We ran r2SCAN meta-GGA on Y3PtAl3 in C2/m and found that its minimum Pt–Al interatomic distance is 2.52 angstrom, its smallest aluminum–aluminum separation d_min is 2.61 angstrom, its minimum Y–Pt interatomic distance is 3.03 angstrom and its minimum Y–Al interatomic distance is 3.08 angstrom.
We ran r2SCAN meta-GGA on Li4TiTe3O12 in P2 and found that its O 2p electron count per atom (filled states) is 5.0 and its DOS-weighted average of E − E_VBM over occupied O 2p states is -3.43 eV.
We ran r2SCAN meta-GGA on YRhPtIn in F-43m and found that its imaginary part of the interband dielectric function at 0.5 eV is 23, its imaginary part of the interband dielectric function at 0.75 eV is 17, its imaginary part of the interband dielectric function at 1 eV is 30, its imaginary part of the interband dielectric function at 1.25 eV is 18, its imaginary part of the interband dielectric function at 1.5 eV is 12 and its imaginary part of the interband dielectric function at 2 eV is 9.8.
We ran r2SCAN meta-GGA on V6SiC4 in Cmcm and found that its 3d-projected local density of states at the Fermi level per eV per vanadium atom is 0.84, its 3p-projected local density of states at the Fermi level per eV per silicon atom is 0.10 and its 2p-projected local density of states at the Fermi level per eV per carbon atom is 0.085.